First-principles data

silicon dangling bond with two Si neighbors and one O neighbor, near the interface between Si(001) and Al2O3 (0.6 Å into the Si from interface 2, the lower (001) face of Si against Al2O3, total charge +1, reaction: Si-H → bare Si + H in a nearby bond) was studied in HSE06 (remark: one path at one site in one model; this method missed its lab check), where its energy of the transition state relative to the neutral passivated site alone and a hole at the valence edge of Si equals 2.31 eV and its energy of the final state relative to the neutral passivated site alone and a hole at the valence edge of Si equals 1.72 eV.

a Si dangling bond (backed by two Si and one O) near the interface of SiO2 on Si(001) (1.2 Å into the Si from interface 1, total charge +1, reaction: Si-H → bare Si + H in a nearby bond) was studied in HISS (remark: one path at one site in one model; the same calculation in HSE06 missed its lab check), where its energy of the transition state relative to the neutral passivated site alone and a hole at the valence edge of Si equals 2.54 eV and its energy of the final state relative to the neutral passivated site alone and a hole at the valence edge of Si equals 1.95 eV.

Within HSE06, silicon dangling bond with two Si neighbors and one O neighbor, near the interface between Si(001) and HfO2 (0.6 Å into the Si from interface 2, the lower (001) face of Si against HfO2, total charge +1, reaction: Si-H → bare Si + H in a nearby bond) (remark: one path at one site in one model; this method missed its lab check) is found to have an energy of the transition state relative to the neutral passivated site alone and a hole at the valence edge of Si of 2.25 eV and an energy of the final state relative to the neutral passivated site alone and a hole at the valence edge of Si of 1.67 eV.

Within r²SCAN, a Si dangling bond (backed by three Si, a centre of the Pb family) near the interface of Si4O5N2 on Si(001) (0.9 Å into the Si from interface 1, total charge +1, reaction: Si-H → bare Si + H in a nearby bond) (remark: one path at one site in one model; the same calculation in HSE06 missed its lab check) is found to have an energy of the transition state relative to the neutral passivated site alone and a hole at the valence edge of Si of 2.22 eV.

a near-interface Si dangling bond with three Si neighbours in HfO2/SiO2/Si(001) (0.4 Å into the Si from interface 1, the upper (001) face of Si against SiO2, total charge +1, reaction: Si-H → bare Si + H in a nearby bond) was studied in HSE06 (remark: one path at one site in one model; this method missed its lab check), where its energy of the transition state relative to the neutral passivated site alone and a hole at the valence edge of Si equals 2.32 eV.